Computed values

The etch step H(g) → H (on its neighbour Si), with none of the surface's bonds parted (the first reaction of H• near the Si-Si back bond of (*Si)3SiH) on Si(111) with one H bonded to every outermost Si atom (1.15 nm² cell) was studied in r2SCAN+rVV10, where its bond distance of the new Si–H bond in the final state equals 1.59 Å.